Computed values

PBEsol run on Si: the Si(001) surface with 2 Cl and 2 H added, structure 08d47f finished: energy change from the start = 0.05 eV